hybrid DFT (HSE06) run on GaZn₂Hf₃ (P-3m1, no. 164) finished: DOS within ~0.2 eV of EF = 0.464 states/eV per atom
DFT-PBEsol run on Ta2Nb7 (C2/m), +1% biaxial strain in the (100) plane finished: DOS within ~0.2 eV of EF = 1.447 states/eV per atom, E(ε) − E(0) = 1.485 meV per atom, mean biaxial stress (tension positive) = 1.264 GPa